| Formula | Case | Theory | Change in the cation's energy on relaxing from the neutral's geometry (the cation is rearranged) [eV] | Change in the anion's energy on relaxing from the neutral's geometry [eV] |
|---|---|---|---|---|
| gaseous IrCp(NCMe) | name: (acetonitrile)(cyclopentadienyl)iridium | ωB97M-V//ωB97X-D3(BJ) | -0.91 | -0.30 |